DFT results

We ran PBEsol on threefold vacancy in HfO2, 4 nm on 1 nm of SiO2 with a dipole of +0.4 V and found that its equivalent SiO₂ thickness is 1.90 nm.